Within GGA-PBEsol, the polar Pca2₁ phase of ZrO2 with 3.12 cat.% Y and Cl on 1.56% of anion sites (fully relaxed Zr31YO63Cl supercell, one special quasi-random structure) (remark: not checked against measurements) is found to have a mean electronic dielectric constant of 5.52.
Boron replacing magnesium paired with boron replacing magnesium in magnesium oxide (MgO) (charge +2, Ci symmetry, local vibrational mode: the 3rd highest of 8, shared by the defect's B and B) was studied in r²SCAN (remark: its lab check passed, but had no case like this), where its ω_harm equals 1117 cm-1 and its harmonic LVM frequency with the defect's B pair as ¹⁰B–¹⁰B instead of ¹¹B–¹¹B equals 1157 cm-1.